Computed values

[DFT-r2SCAN] low-density a-InGaZnO4 model with ρ = 5.53 g·cm⁻³, O atom (bonded to 1 In, 1 Ga and 2 Zn at 1.91 to 2.41 Å), defect-free, melt-quenched sample 6 (remark: such values missed their lab check; a learned potential made the glass): nuclear quadrupole coupling constant C_Q of ¹⁷O = 2.75 MHz, asymmetry parameter η of the electric field gradient tensor = 0.47